DFT results

r2SCAN gives Sn4Sb(110) (space group No. 88) a surface energy per unit area of 0.26 J m-2.
r2SCAN+D4 gives the (110) surface plane of SiS (silicon(II) sulfide) (space group No. 62) a surface energy per unit area of 0.26 J m-2.
r2SCAN+rVV10 predicts that Sr6CaY2O9(2-1-12) (space group No. 162) has a surface energy per unit area of 0.63 J m-2.
r2SCAN predicts that ScZn3(111) (space group No. 221) has a surface energy per unit area of 1.08 J m-2.
r2SCAN predicts that Y7ScO12(0001) (space group No. 148) has a surface energy per unit area of 1.35 J m-2.
r2SCAN predicts that MgZn2O3(130) (space group No. 71) has a surface energy per unit area of 0.92 J m-2.
r2SCAN+rVV10 predicts that InAl3As4(110) (space group No. 31) has a surface energy per unit area of 0.83 J m-2.
r2SCAN predicts that the (010) surface of Sc4NiB6 (space group Cmmm) (no spin) has a surface energy per unit area of 1.79 J m-2.
r2SCAN gives BiTe4I(10-14) (space group No. 156) (remark: may be polar) a surface energy per unit area of 0.25 J m-2.
r2SCAN+U predicts that Lu2MoO6(110) (space group No. 15) has a surface energy per unit area of 0.86 J m-2.
r2SCAN gives Ba3PtS2(001) (space group No. 139) a surface energy per unit area of 0.36 J m-2.
r2SCAN gives Nb4As3Se(11-20) (space group No. 187) a surface energy per unit area of 1.82 J m-2.